r²SCAN ΔSCF on r²SCAN+rVV10 geometries run on hydroxylated α-cristobalite SiO2(101) (single silanols, 4.9 OH/nm²), C atom (in C4H11O2Si; bonded to 2 H, C and Si) of the adsorbed product of the step O-Si(nPr)(OMe)2* + H2O → O-Si(nPr)(OH)(OMe)* + MeOH (earlier: Si(nPr)(OMe)3 binds at O-H and loses OMe as MeOH), at a coverage of 0.61/nm² (remark: its lab check passed, but had no case like this; the product may have lower forms) finished: EB(C 1s) (adsorbate-free surface E_vac = 0, calibrated to one experimental line) = 290.00 eV
LAK on r²SCAN geometries run on InGaZnO4 in the amorphous state, O atom (bonded to 2 In and 1 Ga; 3.06 Å from the defect) at an O vacancy holding two H (charge +2; as one H on metal and a hydroxyl; the missing O was bonded to 2 In, 1 Ga and 1 Zn; nearest metals In at 2.0 Å, Zn at 2.1 Å, Ga at 2.3 Å, In at 2.8 Å and Zn at 3.2 Å) (remark: such values missed their lab check; a learned potential made the glass) finished: ¹⁷O NMR quadrupolar coupling parameter C_Q = 3.98 MHz
DD-PBE0 run on interstitial oxygen in amorphous indium gallium oxide (In:Ga = 2:1), peroxide configuration when the defect charge is 0, one O coordinated by two Ga (1.96, 2.23 Å), the other by Ga (1.96 Å) and In (2.28 Å) (remark: a learned potential made the glass; not checked against measurements, and a related check on crystals missed; one site in one model) finished: trap depth Ec − Et (0/-2) = 1.08 eV, trap level Et − Ev (0/-2) = 2.13 eV
HSE06 on r²SCAN geometries run on a-In–Ga–Zn–O with cation ratio In:Ga:Zn = 1:3:6, O atom (bonded to 2 In, 1 Ga and 1 Zn; 2.68 Å from the defect) at an O vacancy (charge +2; the missing O was bonded to 2 In, 1 Ga and 1 Zn; nearest metals In at 2.0 Å, Zn at 2.2 Å, Ga at 2.3 Å, In at 2.7 Å and Zn at 3.3 Å) (remark: such values missed their lab check; a learned potential made the glass; includes a lasting rearrangement of the glass) finished: ¹⁷O NMR quadrupolar coupling parameter C_Q = -2.97 MHz
r²SCAN+rVV10 run on a free-standing (112) film of 8 cation layers cut from tetragonal (P42/nmc) Hf0.5Zr0.5O2, indexed on a 3.6 × 3.6 × 5.2 Å cell, Hf and Zr in alternate planes, with 1 × (O replaced by 2 F) on each face per 37 Å² cell (remark: not checked against measurements; the film left that phase as it relaxed, and what it became depends on the search) finished: surface excess stress per side of the slab, parallel to the 5.06 Å cell axis (negative if compressive) = -1.57 N/m, excess stress per surface transverse to the 5.06 Å cell edge (positive values tensile) = 0.25 N/m, absolute in-plane excess shear stress per surface parallel to the 5.06 Å cell edge = 0.02 N/m
GGA-PBEsol run on Σ9(221)[1-10] STGB in CsCl-type NiAl with P substituted for Al, solute concentration per unit boundary area: 1.35 nm⁻² (remark: not checked against measurements; a lower structure may exist) finished: energy of segregation from the same kind of site in bulk NiAl to the most stable site (negative if bound) = -0.91 eV
ωB97M-V//ωB97X-D3(BJ) run on gaseous GaCl(NEtMe), name: chloro(ethylmethylamido)gallium (remark: the ion is at best metastable) finished: cation relaxation energy (E_relaxed − E_neutral geometry) = -1.36 eV
PBEsol on r²SCAN+rVV10 geometries run on substrate-free HfO2 film with a thickness of 8 cation layers, cut parallel to the (011) plane of the polar Pca21 crystal, P ∥ c, 2 H2O(ads) per face and 1 H⁺ transferred (+ face → − face) per 37 Å² cell (remark: not checked against measurements; sensitive to the arrangement of H) finished: vacuum level step across the film (positive-polarization side minus negative-polarization side) = 1.25 eV
r²SCAN+rVV10 run on (001) face of silicon (2×1 structure, rest of the surface covered with H), band of the antisymmetric deformation of GeH3 bonded to Ge (mixed with the antisymmetric deformation of GeH3 bonded to Si; 3 modes per cell) at the reacting site after the step Ge2H6(g) → GeH3* + GeH3* (at neighbouring atoms of two dimers in one row (bare Si and bare Ge)), cell covering 2.4 square nanometres (remark: the product may have lower forms) finished: proportion of the band due to the named motion = 64 %
PBEsol ΔSCF on r²SCAN+rVV10 geometries run on bare Ru(0001), C atom (in C2H6Si; bonded to 3 H and Si) of the adsorbed product of the step SiMe3* → SiMe2* + Me* (earlier: SiMe3(NMe2) dissociates at its bond to NMe2), coverage 0.99 per nm² (remark: its lab check passed, but had no case like this; the product may have lower forms) finished: binding energy of the C 1s photoemission line (zero at the Fermi level, calibrated using one measured line) = 283.95 eV
HSE run on beta-Ga2O3, N-on-O substitution (N_O), global-minimum configuration found for each charge state (remark: the supercell may bias an open shell's anisotropy; not checked against measurements) finished: hydrostatic strain-induced shift in formation energy for charge state q = 0 at ΔV/V = -1.5% = 37 meV, hydrostatic strain-induced shift in formation energy for charge state q = 0 at ΔV/V = +1.5% = -37 meV, E_form(ε_biax = -2%) − E_form(ε_biax = 0), (001) plane, q = 0 = 124 meV, E_form(ε_biax = +2%) − E_form(ε_biax = 0), (001) plane, q = 0 = -136 meV, change in defect formation energy at -1% strain under uniaxial stress along [100], charge state 0 = 18 meV, change in defect formation energy at +1% strain under uniaxial stress along [100], charge state 0 = -18 meV
r²SCAN run on F occupying the oxygen site in a-In2O3, charge -1, as a fluoride ion, with two electrons trapped near it, with F bonded to In at 2.16 Å, In at 2.16 Å (remark: a learned potential made the glass; the ion has left its site, so it's more like an interstitial near a neutral vacancy; in a larger cell the conduction band may take its electrons) finished: ω_max of the defect (harmonic, host fixed) = 423 cm⁻¹, net Bader charge of that fluorine atom = -0.81 e